DD-PBE0 on HSE06 geometries gives the Si_Ge–V_O pair in rutile germanium dioxide (charge +1, spin 1/2, about C2v symmetry, nucleus: Ge with 5 O at 1.83 to 1.90 Å, with the most spin, mean of 2 alike) (remark: this charge is never the stable one) a quadrupole coupling eQVzz/h of ⁷³Ge of 18.4 MHz and a net spin on the atom (in its Voronoi cell) of 0.234 electrons.